DFT results

* SiO2 on the polar faces of 4H-SiC (model 3), C atom (bonded to 4 Si at 1.82 to 1.87 Å; 2.6 Å from the defect's centre; 1.5 Å into the 4H-SiC from the interface at the Si face (0001) of 4H-SiC) at a C dangling bond (backed by three Si, a C adatom on the hollow site) (charge 0; spin moment 1 μB; 0.4 Å into the amorphous SiO2 from the interface at the Si face (0001) of 4H-SiC) in a stack: hybrid DFT (HSE06) (remark: one small model of the interface) ground-state intrinsic atomic orbital (IAO) charge on the carbon atom -1.11 e